Calculated properties

| Compound | Space group | System | Theory | Remark | Result |
|---|---|---|---|---|---|
| cubic perovskite SrFeO3 | #221 | point defect K_Sr, 1 of 8 replaced | DFT (PBEsol) | - | substitution energy 4.07 eV |
| iron germanide Fe2Ge | - | (10-10)-oriented slab, ~11 Å thick, outermost Fe replaced by Co | DFT (PBEsol) | - | average nearest-neighbor distance ⟨dNN⟩ 2.396 angstrom; geometric thickness (center to center of the outermost atoms) 9.963 angstrom; first-neighbor distance from a substitutional site to the film's host atoms 2.348 angstrom |
| Nb2TaW6 intermetallic | #12 | - | r2SCAN meta-GGA | - | electronic DOS in a window of about ±0.4 eV centered on the Fermi energy 0.447 states/eV per atom |
| Mg2Cd2S3Se (0 1 0) | #8 | slab thickness = 8.2 Å | HSE06 hybrid DFT | - | average nearest-neighbor distance ⟨dNN⟩ 2.444 angstrom; distance between the top and bottom atomic planes of the slab 6.990 angstrom; shortest interatomic contact 2.364 angstrom |
| Sr2CaAg2Al7 intermetallic | #12 | point defect V_Sr^{0}, 36-atom supercell, elemental reference states | DFT (PBEsol) | - | defect formation energy 2.16 eV |
| lead cadmium tin sulfide PbCdSn2S4 | #74 | - | r2SCAN meta-GGA | doubtful: it includes the strain energy of another functional's geometry | E_f -0.51 eV per atom |
| RuAl12 intermetallic | #204 | - | r2SCAN meta-GGA | - | lattice constant a 7.464 angstrom; density ρ 3.393 g/cc; average nearest-neighbor distance ⟨dNN⟩ 2.694 angstrom; shortest interatomic contact 2.694 angstrom |
| ScPtGaAl | - | (110) film, about 12 Å thick (on the ordered crystal's own axes) | HSE06 hybrid DFT | - | work function Φ 3.38 eV |
| silver chromium oxide Ag2CrO2 | #164 | (10-10) slab, slab thickness = 5.0 Å | r2SCAN+SOC | - | work function Φ 4.73 eV |
| BaSrLi2Bi2Te6 | #6 | - | HSE06 hybrid DFT | - | alloy formation enthalpy from the P21/m parent compounds BaLiBiTe3 and SrLiBiTe3 2.560 meV per atom |
| AgCuSn intermetallic | #216 | (1 1 0) slab, slab thickness = 4.3 Å | DFT (PBEsol) | - | work function Φ 4.32 eV |
| Cd4ZnSe2Te3 (0 1 0) | #44 | slab thickness = 6.6 Å | optB88-vdW | doubtful: it includes the strain energy of another functional's geometry | specific surface energy 0.43 J/m^2 |